Computed values

monoclinic Ag2Mn3V3O12 [C2/c, No. 15]; HSE06 hybrid DFT; electronic permittivity 5.05; refractive index 2.25; birefringence 0.146; reflectance below the gap 0.148; electronic polarisability 33.9 Å³ per formula unit
orthorhombic Dy(SeO3)Cl [Pnma, No. 62]; HSE06 hybrid DFT; electronic permittivity 3.06; refractive index 1.75; birefringence 0.091; reflectance below the gap 0.074; electronic polarisability 10.8 Å³ per formula unit
cubic Ca6PdO8 [Fm-3m, No. 225]; r2SCAN meta-GGA; electronic permittivity 3.83; ionic permittivity 7.20; refractive index 1.96; birefringence 0.000; reflectance below the gap 0.105; electronic polarisability 24.4 Å³ per formula unit
cubic Ag2MoO4 [Fd-3m, No. 227]; r2SCAN meta-GGA; electronic permittivity 4.81; ionic permittivity 5.20; refractive index 2.19; birefringence 0.000; reflectance below the gap 0.139; electronic polarisability 13.4 Å³ per formula unit
rhombohedral Bi2S3 [R-3m, No. 166]; HSE06 hybrid DFT; electronic permittivity 11.2; refractive index 3.35; birefringence 0.855; reflectance below the gap 0.292; electronic polarisability 24.1 Å³ per formula unit; vs experiment: Bi2S3 (orthorhombic, Pnma): electronic permittivity 10.9
tetragonal YAgF4 [P4/mmm, No. 123]; r2SCAN meta-GGA; electronic permittivity 2.57; ionic permittivity 6.07; refractive index 1.60; birefringence 0.004; reflectance below the gap 0.054; electronic polarisability 7.01 Å³ per formula unit
Sr2MgMoO6 [I4/m]; r2SCAN meta-GGA; electronic permittivity 4.41; ionic permittivity 19.0; refractive index 2.10; birefringence 0.007; reflectance below the gap 0.126; electronic polarisability 15.6 Å³ per formula unit
rock-salt KCl [Fm-3m]; HSE06 hybrid DFT; electronic permittivity 2.24; refractive index 1.50; birefringence 0.000; reflectance below the gap 0.040; electronic polarisability 4.24 Å³ per formula unit; vs experiment: electronic permittivity 2.13 (NaCl type), refractive index 1.49 (at 1064 nm)
trigonal LiBF4 [P3121, No. 152]; HSE06 hybrid DFT; electronic permittivity 1.66; refractive index 1.29; birefringence 0.003; reflectance below the gap 0.016; electronic polarisability 3.14 Å³ per formula unit
orthorhombic Ca2ScAlSe5 [Cmc21, No. 36]; HSE06 hybrid DFT; electronic permittivity 6.03; refractive index 2.46; birefringence 0.052; reflectance below the gap 0.177; electronic polarisability 32.6 Å³ per formula unit
pekovite (SrSi2B2O8); HSE06 hybrid DFT; electronic permittivity 2.60; refractive index 1.61; birefringence 0.007; reflectance below the gap 0.055; electronic polarisability 12.0 Å³ per formula unit; vs experiment: refractive index 1.597 (at 589 nm, least principal value)
Li2S [Pnma]; HSE06 hybrid DFT; electronic permittivity 4.13; refractive index 2.03; birefringence 0.020; reflectance below the gap 0.116; electronic polarisability 5.26 Å³ per formula unit
orthorhombic BaSeS [Cmcm, No. 63]; r2SCAN and r2SCAN+rVV10; electronic permittivity 5.32; ionic permittivity 6.22; refractive index 2.31; birefringence 0.385; reflectance below the gap 0.156; electronic polarisability 12.8 Å³ per formula unit
vacancy-ordered double perovskite Cs2SnBr6; r2SCAN and r2SCAN+rVV10; electronic permittivity 3.38; ionic permittivity 2.29; refractive index 1.84; birefringence 0.000; reflectance below the gap 0.087; electronic polarisability 33.1 Å³ per formula unit
rhombohedral NaDySe2 [R-3m, No. 166]; HSE06 hybrid DFT; electronic permittivity 5.37; refractive index 2.32; birefringence 0.273; reflectance below the gap 0.158; electronic polarisability 14.2 Å³ per formula unit
CuBS2 [P21]; r2SCAN meta-GGA; electronic permittivity 8.20; ionic permittivity 1.47; refractive index 2.86; birefringence 0.242; reflectance below the gap 0.233; electronic polarisability 10.6 Å³ per formula unit
triclinic LiMnO(PO4) [P-1, No. 2]; r2SCAN+U and HSE06; electronic permittivity 4.58; ionic permittivity 11.6; refractive index 2.14; birefringence 0.440; reflectance below the gap 0.132; electronic polarisability 10.3 Å³ per formula unit
orthorhombic UO2Br [Cmcm, No. 63]; HSE06 hybrid DFT; electronic permittivity 4.62; refractive index 2.15; birefringence 0.148; reflectance below the gap 0.133; electronic polarisability 10.8 Å³ per formula unit
trigonal Ca5Nb4O15 [P-3m1, No. 164]; r2SCAN meta-GGA (remark: has imaginary modes); electronic permittivity 4.64; refractive index 2.15; birefringence 0.114; reflectance below the gap 0.134; electronic polarisability 39.8 Å³ per formula unit; highest polar longitudinal frequency 913 cm-1
MnP2O6 [C2/c]; HSE06 hybrid DFT; electronic permittivity 2.57; refractive index 1.60; birefringence 0.020; reflectance below the gap 0.054; electronic polarisability 9.37 Å³ per formula unit; vs experiment: MnP2O6 (amorphous): refractive index 1.577 (at 546.06 nm, melt-quenched glass)
Ba3P4O13 [P-1]; HSE06 hybrid DFT; electronic permittivity 2.60; refractive index 1.61; birefringence 0.022; reflectance below the gap 0.055; electronic polarisability 25.2 Å³ per formula unit
tetragonal AlSbO4 [I41md, No. 109]; r2SCAN meta-GGA; electronic permittivity 3.67; ionic permittivity 6.77; refractive index 1.91; birefringence 0.058; reflectance below the gap 0.099; electronic polarisability 6.89 Å³ per formula unit
orthorhombic Cs5Nb2S4Cl9 [Immm, No. 71]; HSE06 hybrid DFT; electronic permittivity 3.16; refractive index 1.78; birefringence 0.088; reflectance below the gap 0.078; electronic polarisability 60.1 Å³ per formula unit
Li2CaTa2O7 [Cmcm]; HSE06 hybrid DFT; electronic permittivity 3.94; refractive index 1.99; birefringence 0.053; reflectance below the gap 0.109; electronic polarisability 16.3 Å³ per formula unit